Simulation summary

- Ti on Si's site near the interface of pseudomorphic Si0.75Ge0.25 on Si(001), 2.1 Å into the Si0.75Ge0.25 from interface 1, at a site bonded to 4 Si, Fermi level at the VBM of Si0.75Ge0.25, against hcp Ti and Si: HISS (remark: one site in one model; a hybrid's energy for a metal is a doubtful reference; not checked against measurements) formation energy (charge 0) 2.01 eV, formation energy (charge -1) 2.66 eV
- nitrogen in place of silicon close to where SiO2 meets the polar surfaces of the 4H polytype of SiC, 4H-SiC(000-1)/SiO2, C face, interface 2, 0.6 Å inside the SiC, site coordination 4 C: HSE06 (remark: one site in one model; one charge is only metastable; includes a wider rearrangement of the stack; this method missed its lab check) transition level above valence band of amorphous SiO2 (-1/-3) 6.55 eV, transition level below conduction band of amorphous SiO2 (-1/-3) 0.92 eV, transition level above valence band of 4H-SiC (-2/-3) 4.04 eV, transition level below conduction band of 4H-SiC (-2/-3) -0.90 eV, transition level above valence band of amorphous SiO2 (-2/-3) 6.39 eV, transition level below conduction band of amorphous SiO2 (-2/-3) 1.08 eV
- reaction (CH3)2NNH2* → N(CH3)2* + NH2* on Rh(111) precovered with 1.9 (Cp) per nm², in-plane cell area 1.57 nm²: harmonic transition-state theory on optB88-vdW//rev-vdW-DF2 (remark: the same calculation in rev-vdW-DF2 missed its lab check on clean surfaces' barriers; any barrier to entering the layer is left out; may be too fast, as any rise to the separated fragments isn't counted) log10 of the reaction probability per collision from the gas (300 °C, if the layer doesn't block it) 0.0
- ML GaSe atop polar ML CuBiP2Se6, √3×√3 on 1×1 cells, relative rotation 30°, lattice mismatch taken up by the polar layer, on switching its dipole from away from GaSe to toward it: HSE06-D3(BJ) on r2SCAN+rVV10 geometries (remark: not checked against measurements) change in the electrostatic potential step (vacuum above minus below) 0.562 V
- HCOOH adsorbed on Ru(0001) already carrying 5.9 CH3 adsorbates per square nanometre, in-plane cell area 1.02 nm²: optB88-vdW//rev-vdW-DF2 (remark: the same calculation in rev-vdW-DF2 missed its lab check on clean surfaces) adsorption energy (negative if bound) -0.88 eV, change in adsorption energy from the clean surface (positive if weaker) -0.01 eV
- silicon (100) surface (2×1) whose dimers each carry one hydrogen atom and one OH group, with all the groups on the same side of the row, N atom (bonded to 2 C and Al; one of 2 alike) of intact adsorbed Al(NMe2)3, 0.85 nm⁻² coverage: r2SCAN ΔSCF on r2SCAN+rVV10 geometries (remark: its lab check passed, but had no case like this; the surface is metastable, as it has a lower form; at best metastable, as a reacted form is lower) core-level N 1s binding energy (from the vacuum level of the adsorbate-free surface, calibrated to one measured line) 401.69 eV
- monoclinic (P21/c) Hf0.5Zr0.5O2 with Sr on 3.12% of the cation sites and compensating vacancies on 1.56% of the O sites, clamped to the polar phase's (001) plane at -2% biaxial strain, in its own lowest orientation, one quasi-random Zr16Hf15SrO63 cell: LDA (remark: not checked against measurements) energy relative to the polar Pca21 film -17.2 meV per formula unit
- m-hafnium(IV) oxide, nitrogen-for-oxygen substitution neighboring a zirconium-for-hafnium substitution (N_O–Zr_Hf), charge 0, spin 1/2, on the O site with 3 Hf at a mean 2.08 Å, about C1 symmetry, nucleus: O with 1 Zr at 2.04 Å and 2 Hf at 2.05 to 2.15 Å, 2.79 Å from the atom with the most spin: PBEsol on HSE06 geometries (remark: this charge is never the stable one) isotropic ¹⁷O hyperfine coupling a -9.85 MHz, axial ¹⁷O hyperfine coupling b (A∥ = a + 2b) -7.16 MHz, net spin on the atom (in its Voronoi cell) 0.045 electrons
- Ni/Cu(110) (single adatom, 1.5% biaxial compression): r2SCAN+rVV10 (remark: not checked against measurements) hopping diffusion barrier in the second easiest direction 1.435 eV, barrier for exchange with a surface atom 0.286 eV
- aluminium arsenide (AlAs) (space group F-43m, no. 216), [111] tensile test at a constant confining pressure of 4 GPa, other stresses relaxed, stress and strain measured from the hydrostatically compressed state: r2SCAN transverse strain (perpendicular to the load and to [1-10], at 15% tensile strain) -2.3 %, transverse strain (perpendicular to the load and to [1-10], at 17.5% tensile strain) -2.4 %, transverse strain (perpendicular to the load and to [1-10], at 20% tensile strain) -2.5 %, transverse strain (perpendicular to the load and to [1-10], at 22.5% tensile strain) -2.5 %
- amorphous Al2O3 surface at a coverage of 7.2 F atoms per nm², Cl atom (bonded to Cl) of intact adsorbed Cl2, 0.90 nm⁻² coverage: r2SCAN ΔSCF on r2SCAN+rVV10 geometries (remark: not checked against measurements; one small patch, and a learned potential made the glass; the surface is metastable, as it has a lower form) initial-state part of the Cl 2p3/2 shift (relative to Cl bonded to Cl in gaseous Cl2) 0.83 eV
- In-substituted rutile TiO2 with interstitial hydrogen (8-f.u. supercell, 2 In_Ti, 2 H_i), most stable configuration found, stress-free, Pm symmetry: r2SCAN+rVV10 (remark: not checked against measurements; another form of the cell is lower in this method) mean bond length of Ti 1.944 Å, shortest bond of Ti 1.870 Å, effective coordination number of Ti 5.5, largest displacement of Ti from its ideal site 0.21 Å, mean bond length of In 2.150 Å, shortest bond of In 2.133 Å
- TiN(100) surface without adsorbates, one impact of a neutral 25 eV H atom, incidence along the surface normal, lateral distance 1.08 Å to an N at the top and 1.12 Å to a Ti 0.2 Å below the top, slab temperature 0 K: r2SCAN molecular dynamics (remark: the total energy wasn't well conserved; the slab is thin for this impact; one trajectory, not a mean; leaves out the loss to the electrons, which may be larger) kinetic energy of the atoms that stay (at the run's end, after 69 fs) 15.72 eV, gain in potential energy (at the run's end, after 69 fs) 7.70 eV, energy carried off by the damping that stands for the surrounding solid (at the run's end, after 69 fs) 0.88 eV
- rutile tin(IV) oxide (space group P4_2/mnm, no. 136), carbon-for-oxygen substitution (C_O), spin state with total moment 0 μB for defect charge 0 and 1 μB for defect charge -1: HISS + one-dimensional multiphonon theory with HSE06 coupling (remark: one charge is never the lowest (negative U); a lower electronic state was found; other routes probably dominate; such values missed their lab check badly, and real capture can be far faster) direct multiphonon capture cross-section at 300 K (electron capture at charge 0) 1.1e-19 cm², direct multiphonon capture cross-section at 300 K (hole capture at charge -1) 2.8e-22 cm²
- Ga-Zn-O in the amorphous phase (Ga:Zn at. ratio 2:1), Ga atom (with a share of the trapped electrons; neighbours O at 1.83, 1.89 and 1.90 Å; nearest metal Ga at 2.47 Å; 1.27 Å from the defect) at an O vacancy with one H 3.5 Å away (charge -1; as H on metal; the missing O was bonded to 2 Ga and 1 Zn; the metals nearest to the vacant site are Ga at 1.3 Å, Ga at 1.8 Å, Zn at 2.1 Å, Ga at 3.2 Å and Ga at 3.5 Å): r2SCAN (remark: not checked against measurements; a learned potential made the glass; metals trap two of the electrons; without the cell's charged background, about 0.2 eV higher per unit of positive charge; with the core hole its sign may differ) initial-state Ga 1s binding-energy shift (relative to its element's mean in the defect-free film) -0.51 eV, initial-state Ga 1s binding-energy shift (relative to the same atom without the defect) -0.20 eV
- SiO2(101) (α-cristobalite, 4.9 single silanols/nm²), gain peak (mostly the bend of OH bonded to Hf and Si) in the infrared difference spectrum (after less before, reacting groups only, field normal to the surface, 20 cm-1 line width) of the step O-HfBr3* + H → O-HfBr2* + HBr (earlier: HfBr4 binds at O-H and loses Br as HBr), in-plane cell area of 1.6 nm²: r2SCAN+rVV10 (remark: not checked against measurements; the product may have lower forms) infrared intensity gained (per cell, as that of one line of the same height) 120 km/mol